DFT results

Crystal; Symmetry; System; Theory; Remark; Axial part (A∥ − A_iso)/2 of the niobium-93 hyperfine tensor [MHz]
monoclinic ZrO2; P21/c; substitutional Nb impurity at the Zr site complexed with a vacancy on the O sublattice, charge -1, spin 1, on the O site with 4 Zr at a mean 2.21 Å, about C1 symmetry, nucleus: Nb with 6 O at 2.12 to 2.27 Å, part of the defect and with the most spin; r2SCAN on HSE06 geometries; "transition-metal guests' couplings missed their lab check; the orbital term is left out, and may be large; in a test radical the isotropic part was over 25% off the all-electron value"; 20.7